Simulation summary

When n-type conduction in Ag2 Ba1 S1 Si1 Te3 (Cm) is calculated with HSE06+SOC, the absolute Seebeck coefficient S(T = 600 K) at doping level N = 1e+18 cm⁻³ is -501 μV K⁻¹, the absolute Seebeck coefficient S(T = 600 K) at doping level N = 1e+19 cm⁻³ is -307 μV K⁻¹, the absolute Seebeck coefficient S(T = 600 K) at doping level N = 1e+20 cm⁻³ is -145 μV K⁻¹ and the absolute Seebeck coefficient S(T = 600 K) at doping level N = 1e+21 cm⁻³ is -53 μV K⁻¹.
When GaRuO4 (P21/c) (at 600 K) is calculated with r2SCAN meta-GGA, the κL along a is 7.8 W m⁻¹ K⁻¹, the κ_lat (b axis) is 6.9 W m⁻¹ K⁻¹ and the c-axis lattice thermal conductivity is 7.8 W m⁻¹ K⁻¹.